First-principles data

Calculations on Zn_In in ZnGaInO4 (P2/m) (with its cations ordered, in its lowest form at each charge) with r2SCAN (remark: the supercell may bias an open shell's anisotropy; not checked against measurements) yield an algebraically smallest eigenvalue of Pij, the elastic dipole tensor, in the 0 charge state (positive if the crystal expands) of -7.6 eV, a second-largest principal component of the elastic dipole tensor for charge state 0 (positive if the defect expands the lattice) of -7.5 eV and a P1 in the 0 charge state (elastic dipole principal values ordered P1 ≥ P2 ≥ P3, positive for dilatation of the crystal) of -4.5 eV. With HSE06, we obtain for O_N-V_N in beta-Si3N4 (in the lowest form on its migration path) (remark: a rival form or path lies close; the pair may not be bound; not checked against measurements) an algebraically smallest eigenvalue of Pij, the elastic dipole tensor, in the +2 charge state with EF at the valence-band edge (positive if the crystal expands) of -15.8 eV, an intermediate principal component of the defect elastic dipole in charge state +2, Fermi energy at the valence-band maximum, positive for a defect that expands the host of -4.5 eV and a maximum principal elastic dipole, charge +2, EF − E_VBM = 0 (positive for expansion) of 8.5 eV.